DFT results

1. a-InGaZnO4 at a low density of 5.53 g/cm³, Zn atom (bonded to 4 O; 2.48 Å from the defect) at interstitial H (charge +1; as a hydroxyl; nearest metals Zn at 2.4 Å, Zn at 2.5 Å, Zn at 2.7 Å, In at 3.1 Å and Ga at 3.4 Å): DFT-r2SCAN (remark: not checked against measurements; a learned potential made the glass; includes a lasting rearrangement of the glass; without the cell's charged background, about 0.2 eV higher per unit of positive charge; with the core hole its sign may differ) initial-state Zn 1s core-level binding energy shift relative to the Zn average in the defect-free film 0.19 eV, defect-induced initial-state shift in the Zn 1s binding energy of the same atom -0.04 eV